Computed values

* Co₂InSn₂Pb (space group No. 65): r2SCAN meta-GGA mean interatomic distance between lead and its 4 nearest neighbouring atoms 2.763 angstrom
* CaPbCu₂As₂F₂ (space group No. 74): r2SCAN meta-GGA mean interatomic distance between lead and its 4 nearest neighbouring atoms 2.612 angstrom
* BaPb3O4 (space group Pm): HSE06+D3 mean interatomic distance between lead and its 4 nearest neighbouring atoms 2.349 angstrom, mean interatomic distance between barium and its 4 nearest neighbouring atoms 2.689 angstrom
* Cd₂SnPbPAs₃ (space group No. 1): r2SCAN meta-GGA mean interatomic distance between lead and its 4 nearest neighbouring atoms 2.697 angstrom